Calculated properties

Q: What does PBEsol give for CaZrSiGeO<sub>7</sub> in #1 (remark: doubtful: the cell and its end members may not have kept one structure)?
A: The excess enthalpy over a mechanical mixture of C2 CaZrSi<sub>2</sub>O<sub>7</sub> and C2 CaZrGe<sub>2</sub>O<sub>7</sub> is 0.889 meV/atom.